DFT results

Ti3Ru2 in P4/mmm; HSE06; mean density of states in a window of roughly ±0.4 eV centred on E_F: 0.401 states/eV per atom
hexagonal Ti₄C₂SSe in P6̄m2, arsenic substituting for sulfur, 1-in-4 replacement; optB86b-vdW; mean density of states in a window of roughly ±0.4 eV centred on E_F: 0.324 states/eV per atom
NiCuIn3 in P3m1, neutral In vacancy (next to 3 Cu, 6 In and 2 Ni), 30-atom cell; r2SCAN (remark: doubtful); mean density of states in a window of roughly ±0.4 eV centred on E_F: 0.294 states/eV per atom
orthorhombic ScHf₂NiCu₂Al₃ in Amm2, neutral aluminum-on-nickel antisite defect, 36 atoms per supercell; HSE06; mean density of states in a window of roughly ±0.4 eV centred on E_F: 0.408 states/eV per atom
HfSn2S2TeSe3 in Cm; LDA; mean density of states in a window of roughly ±0.4 eV centred on E_F: 0.269 states/eV per atom
LaZnAl in C2/m; r2SCAN; mean density of states in a window of roughly ±0.4 eV centred on E_F: 0.489 states/eV per atom
tetragonal Y₂TaPd₉ in P4/mmm, neutral interstitial boron atom, 24 atoms per supercell; HISS; mean density of states in a window of roughly ±0.4 eV centred on E_F: 0.448 states/eV per atom
trigonal Ba₃Hf₂BiO₉ in P3̄, strontium substituting for barium (site 2 of 2), 1-in-9 replacement; r2SCAN (remark: doubtful: the average over energy may be far from the value at the Fermi level itself, and can even change the other way); mean density of states in a window of roughly ±0.4 eV centred on E_F: 0.181 states/eV per atom
ScPdAuCu in I-4m2; HISS; mean density of states in a window of roughly ±0.4 eV centred on E_F: 0.307 states/eV per atom
tetragonal SrMg₆Sn₂ in P4/mmm; HSE06 (remark: doubtful); mean density of states in a window of roughly ±0.4 eV centred on E_F: 0.306 states/eV per atom
rhombohedral Ba₆Pt₂PdAu in R3, copper substituting for platinum (site 1 of 2), 1-in-6 replacement; PBEsol; mean density of states in a window of roughly ±0.4 eV centred on E_F: 0.602 states/eV per atom
full-Heusler Co₂FeAl, germanium substituting for iron, 1-in-8 replacement; MVS; mean density of states in a window of roughly ±0.4 eV centred on E_F: 0.529 states/eV per atom; spin polarisation of the electronic states near the Fermi level: -30.65 %; net μ_spin per cell: 38.58 μ_B; maximum spin magnetic moment on a single atom: 2.995 μ_B
hcp Fe; r2SCAN; mean density of states in a window of roughly ±0.4 eV centred on E_F: 1.220 states/eV per atom
orthorhombic Cu₄Sn₃Bi in Pmm2, lead substituting for bismuth, 1-in-4 replacement; r2SCAN; mean density of states in a window of roughly ±0.4 eV centred on E_F: 0.338 states/eV per atom
monoclinic Co₂Ni₆SiGe₃ in Pm; HSE06; mean density of states in a window of roughly ±0.4 eV centred on E_F: 0.335 states/eV per atom
Cu2Si in P4/nmm; LDA; mean density of states in a window of roughly ±0.4 eV centred on E_F: 0.317 states/eV per atom
Ti2CoNi2Si10 in R-3m; PBEsol; mean density of states in a window of roughly ±0.4 eV centred on E_F: 0.304 states/eV per atom
MnCoPd2Ni8 in I4mm; MS-B86bl; mean density of states in a window of roughly ±0.4 eV centred on E_F: 0.941 states/eV per atom; spin polarisation of the electronic states near the Fermi level: -58.01 %; maximum spin magnetic moment on a single atom: 3.652 μ_B
rhombohedral Hf₃Zr₄TiN₈ in R3̄m, selenium substituting for nitrogen (next to 3 Hf and 3 Zr), 1-in-16 replacement; PBEsol; mean density of states in a window of roughly ±0.4 eV centred on E_F: 0.348 states/eV per atom
orthorhombic MgV₅Ru₆ in Immm; HSE12s; mean density of states in a window of roughly ±0.4 eV centred on E_F: 0.757 states/eV per atom
orthorhombic Nb₇ReRh₈ in Fmmm, near configuration; PBEsol; mean density of states in a window of roughly ±0.4 eV centred on E_F: 0.784 states/eV per atom
monoclinic Sn₂Ge₃C in Cm; r2SCAN+rVV10; mean density of states in a window of roughly ±0.4 eV centred on E_F: 0.139 states/eV per atom
tetragonal Nb₃Au₂ in I4/mmm, antimony substituting for gold, 1-in-10 replacement; PBEsol; mean density of states in a window of roughly ±0.4 eV centred on E_F: 0.605 states/eV per atom
orthorhombic NbTi₅Si₆ in Immm, germanium substituting for silicon (site 1 of 3), 1-in-12 replacement; HSE12; mean density of states in a window of roughly ±0.4 eV centred on E_F: 0.362 states/eV per atom